First-principles data

formula & symmetry & functional & result \\
\hline
CsGaSb4Si2Se12 & I-42d & HSE & calculated Eg (direct) 2.99 eV; calculated E_gap with SO coupling 2.86 eV \\
(210)-oriented B20 PdAl surface & - & r²SCAN & E_vac − EF 4.50 eV \\
CuCo2InS4 & I-42m & r²SCAN & formation energy from the elements -0.58 eV per atom \\
ScTi2V3Ga3C3 & Cmc21 & r²SCAN & total magnetic moment per atom 0.00 μB per atom \\
(110)-oriented YIn2(PO4)3 surface & Imma & r²SCAN & specific surface energy 0.81 J m⁻² \\
Al2(CO3)3 & P63/m & a fit to the RPA's screening (on r²SCAN's bands) & inverse screening length μ 1.37 Å⁻¹ \\
CaMgAl4O8 & P21/m & HSE & total magnetic moment per atom 0.00 μB per atom \\
Fe2HfAl & Fm-3m & r²SCAN & average volume per atom 14.4 Å^3/atom \\